First-principles data

Au5CdP [P4/mmm, #123] by PET-OMat-S (machine-learned potential) (remark: without LO-TO splitting) => highest zone-center phonon 170 cm-1
Ir3YSi2 [P6/mmm, #191] by DFT (LDA) (remark: without LO-TO splitting) => highest zone-center phonon 483 cm-1
Ga2AlCo2 [P-3m1, #164] by MACE-MPA-0 (machine-learned potential) (remark: without LO-TO splitting) => highest zone-center phonon 312 cm-1
Nb7Ge [Pm-3, #200] by DFT-PBEsol (remark: without LO-TO splitting) => highest zone-center phonon 249 cm-1
Hg2PbSSe2 [Cmc21, #36] by PET-MAD-S 1.6 (machine-learned potential) (remark: without LO-TO splitting) => highest zone-center phonon 254 cm-1
Rh4CoEuP2 [Immm, #71] by PET-OMat-S (machine-learned potential) (remark: without LO-TO splitting) => highest zone-center phonon 409 cm-1
CuIn3Bi3 [Fmm2] by PET-OMAD-S (machine-learned potential) (remark: doubtful: it relaxed to a cell whose proportions differ from the given one's by over 8%; without LO-TO splitting) => highest zone-center phonon 148 cm-1
CsMg3ZnNAs2 [Pmm2] by PET-OMat-S (machine-learned potential) (remark: without LO-TO splitting) => highest zone-center phonon 374 cm-1